According to r²SCAN, Mo2C (Pbcn) (ζ-Fe2N type, a < c < b, tensile σ along [001] only, all other stress components zero) (remark: past the first instability in r2SCAN) has a stored elastic energy at 15% elongation of 242.6 meV per atom, a stored elastic energy at 17.5% elongation of 306.7 meV per atom, a stored elastic energy at 20% elongation of 371.4 meV per atom, a stored elastic energy at 22.5% elongation of 435.8 meV per atom, a stored elastic energy at 25% elongation of 498.6 meV per atom and a stored elastic energy at 27.5% elongation of 558.7 meV per atom.
According to r2SCAN+rVV10, a bilayer of HfSSe (S-Hf-Se from the bottom) on HfSSe (Se-Hf-S from the bottom) with its upper layer shifted 5/12 of the cell's long diagonal from AcB BaC stacking (sites lettered from the bottom, anions in capitals, AcB CbA is at 1/3) (remark: not checked against measurements) has an energy relative to AcB CbA stacking of 3.78 meV per unit cell and a van der Waals gap (distance between facing atomic planes) of 3.174 angstrom.
According to LAK on r2SCAN geometries, a Ga atom (bonded to 5 O; 2.66 Å from the defect) at interstitial H (charge -1; as a hydroxyl; nearest metals Ga at 2.6 Å, Ga at 2.7 Å, In at 2.7 Å, In at 2.8 Å and In at 3.2 Å) in non-crystalline In–Ga–Zn oxide with [In]:[Ga]:[Zn] = 3:1:1 (remark: such values missed their lab check; a learned potential made the glass; metals trap two of the electrons, and in HSE06 such forms are almost never as stable as charge +1) has a ⁷¹Ga NMR quadrupolar coupling parameter C_Q of -17.3 MHz.
According to r2SCAN+rVV10, the band of the Hf-O stretch of O bonded to Hf and In (mixed with the In-O stretch of O bonded to Hf and In; one mode per cell) at the reacting site after the step O-H* + O-HfCl3* → (O)2HfCl2* + HCl (earlier: HfCl4 binds at O-H and loses Cl as HCl) on a-InGaZnO4 with 6.9 surface OH sites per nm² (supercell cross-section 1.2 nm²) (remark: one small patch, and a learned potential made the glass; the product may have lower forms) has a d_avg of the bonds involved in the stretching mode of 1.869 angstrom, a Cartesian interatomic force constant along the bond of 28.8 eV/Å² and a participation of the named motion in the band of 61 %.
According to rev-vdW-DF2 on r2SCAN+rVV10 geometries, the reaction Ti-O + HCl → Ti-Cl + H-O of one molecule with one Ti-O bond in amorphous SrTiO3 (at one 1.83 Å bond picked as typical, with the attacked Ti bonded to 5 O, and the leaving O to 2 Ti and 2 Sr at angles of 90°, 94° and 129° to the bond) (remark: the same calculation in r2SCAN+rVV10 missed its lab check on reaction energies; a learned potential made the glass; other bonds change too; the search is unsure in glasses with a metal; the molecule falls apart with no barrier; the attacked bond doesn't fully break) has a Δ_rE relative to the infinitely separated molecule and glass, negative if exoergic of 0.40 eV.
At the HSE level, Au substituting for Al (Au(Al)) in corundum (Al2O3) (charge -1, spin 1/2, about C1 symmetry, nucleus: Al with 6 O at 1.84 to 2.01 Å, 2.86 Å from the atom with the most spin) (remark: the isotropic part lacks core polarization) shows an aluminum-27 A-tensor principal value closest to zero of -4.99 MHz, a principal ²⁷Al hyperfine coupling of second-largest magnitude of -6.22 MHz and a principal ²⁷Al hyperfine coupling of largest magnitude of -6.79 MHz.
At the LAK ΔSCF on r2SCAN geometries level, an O atom (neighbours Ga at 1.97 Å (which has 4 O), Ga at 1.98 Å (4 O), Zn at 1.99 Å (4 O), In at 2.31 Å (5 O); 1.99 Å from the defect) at an O vacancy (charge +2; the missing O was bonded to 1 Ga and 3 Zn; nearest metals Zn at 1.7 Å, Zn at 2.4 Å, Ga at 2.4 Å, Zn at 3.0 Å and Ga at 3.3 Å) in non-crystalline In–Ga–Zn oxide with [In]:[Ga]:[Zn] = 1:1:2 (remark: not checked against measurements; a learned potential made the glass; includes a lasting rearrangement of the glass; without the cell's charged background, about 0.2 eV higher per unit of positive charge) shows an O 1s core-level binding energy shift relative to the O average in the defect-free film of 0.50 eV.
According to r2SCAN+rVV10, the band of the antisymmetric Si-C stretch of CH3 bonded to Si (mixed with the rock of CH3 bonded to Si; one mode per cell) at the reacting site after the step O-H* + SiMe3(NMe2) → O-SiMe3* + HNMe2 on Ge(100)-(2×1) with coadsorbed OH and H (one pair per dimer, all OH along one edge of the dimer row) (supercell cross-section 1.3 nm²) (remark: the product may have lower forms) has a harmonic frequency ω of 689 cm^-1 and a harmonic frequency with H replaced by D of 555 cm^-1.
According to r²SCAN, a-In-Sn-Zn-O (In:Sn:Zn = 1:1:1) containing an H_i defect (charge state +1, OH group bound to Sn (2.10 Å) and In (2.24 Å) through O, H···O distance to the next O 1.95 Å) (remark: a learned potential made the glass; this method's wavenumbers just missed their lab check) has a calculated harmonic O-H stretch frequency of 3375 cm^-1, an O–H bond length of 0.986 angstrom and a QTAIM charge of H of 0.62 e.
At the GGA-PBEsol level, cluster of 4 Sn atoms on Ag(111) (best structure from the search, no reaction with the substrate) (remark: the same calculation in r2SCAN+rVV10 missed its lab check; the program warned about an electronic state) shows an E_b/n relative to isolated gas-phase atoms (positive = bound) of 3.77 eV.
At the DD-PBE0 on HSE06 geometries level, a defect pair of S substituting for O and Mg substituting for Si (S(O)–Mg(Si)) in alpha-quartz SiO2 (P3221) (charge +1, spin 1/2, about C1 symmetry, nucleus: Si with 3 O at 1.59 to 1.61 Å and 1 S at 2.32 Å, 2.32 Å from the atom with the most spin) (remark: this charge is never the stable one; the isotropic part lacks core polarization) shows a ²⁹Si a_iso of 18.0 MHz and a ²⁹Si anisotropic HFCC A_aniso (A∥ = A_iso + 2A_aniso) of -0.88 MHz.
According to r²SCAN, a Zn atom (bonded to 4 O; 2.90 Å from the defect) at an O vacancy (charge 0; the missing O was bonded to 2 Ga and 2 Zn; nearest metals Ga at 1.5 Å, Zn at 1.5 Å, Ga at 1.9 Å, Zn at 2.9 Å and Ga at 3.5 Å) in amorphous Ga-Zn-O with Ga:Zn = 1:2 (remark: not checked against measurements; a learned potential made the glass; with the core hole its sign may differ) has an initial-state chemical shift of the Zn 1s binding energy from its mean in the defect-free film of 0.44 eV and a Zn 1s binding energy shift without final-state effects, relative to the same atom in the absence of the defect of 0.06 eV.
According to HSE06//r2SCAN+rVV10, the reaction O(surface) + F2(g) → 2 F(surface) + 1/2 O2(g) on pristine rutile SnO2(110) after substitution of 2 F for each of 7.0 O/nm² (1.29 nm^2 surface supercell) (remark: not checked against measurements; a rebuilt layer, which a real surface needn't reach; sensitive to the slab's thickness) has a mean ΔE_rxn from zero up to this coverage of -4.32 eV.
At the ωB97X-D3(BJ) level, an intermediate in the gas-phase protonolysis reaction PtF6 + CH3CH2OH → Pt(CH3CH2O)F5 + HF (triplet, whose only reacting bonds are the old Pt-F and the new H-F) shows a r_H–F (bond formed during the reaction) of 0.95 angstrom and a H-F Mayer bond order (bond formed by the reaction) of 0.89.
According to HISS, Nb on Mg's site in MgO (Fm-3m) (net spin 2 μB at charge +1 and 3 μB at charge 0) (remark: this method missed its lab check) has a (0/+1) level relative to the valence band maximum of 5.31 eV and a (0/+1) level's depth below the conduction band minimum of 2.50 eV.
At the ωB97M-V/SMD//B3LYP-D4 level, the second intermediate in the aqueous cleavage of the In-O bond of In(OH)2(H2O)-OSi(OH)3 (a cluster model of a silicate of In) by H2O2 (keeping its O-O bond) (3 further explicit waters, etchant at 1 mol/L, a path on which the metal first binds the new group; at this point: with the bond whole and a new group other than water on the metal) shows a Wiberg index of the scissile In–O bond to the leaving group of 0.40, a charge of the central In in Knizia's intrinsic atomic orbital scheme of 1.56 e and a q_IAO(leaving O) of -1.06 e.